Computed values

transition-state theory on rev-vdW-DF2//r²SCAN+rVV10 (no better than guessing on published processes) predicts that the initial uptake of dichlorobis(cyclopentadienyl)hafnium after the inhibitor aniline (100 Pa; a layer with a one-molecule gap in each cell wherever it stays) on adsorbate-free W(110) against non-crystalline Si3N4 with 4.3 NH2 and 4.3 NH per square nanometre (P_prec = 10 Pa) (remark: this method missed its lab check on sticking probabilities; first steps on ideal surfaces, not a film's selectivity; one patch of a glass that a learned potential made; the reference surface relaxed to a lower form; the slab has a lower form; this approach missed its lab check on selectivity; uptake on W(110) may be too high) has a log10 of the uptake rate on W(110) over that on Si3N4 (150 °C) of 8.1.